Calculations on monoclinic Zr5ZnSb2 in C2, No. 5 with r2SCAN+rVV10 yield a net magnetic moment μ of 0.00 μB/atom.

With r2SCAN meta-GGA, we obtain for tetragonal NbPd2 in I4/mmm, No. 139 a net magnetic moment μ of 0.00 μB/atom.

With r2SCAN meta-GGA, we obtain for cubic Th3NpO8 in I-43m, No. 217 (remark: the magnetic order is undecided) a net magnetic moment μ of 0.25 μB/atom.

With r2SCAN meta-GGA, we obtain for orthorhombic Fe2SiB2 in Cmmm, No. 65 a net magnetic moment μ of 0.53 μB/atom.

Calculations on orthorhombic ZnAlPS in Pna21, No. 33 with r2SCAN meta-GGA yield a net magnetic moment μ of 0.00 μB/atom.

Calculations on monoclinic BaSi3O7 in P21, No. 4 with HSE06 hybrid DFT yield a net magnetic moment μ of 0.00 μB/atom.

With r2SCAN meta-GGA, we obtain for Mn2TiSi in Fm-3m a net magnetic moment μ of 0.50 μB/atom.

Calculations on monoclinic Bi(OH)2F in P21/m, No. 11 with r2SCAN+D4 yield a net magnetic moment μ of 0.00 μB/atom.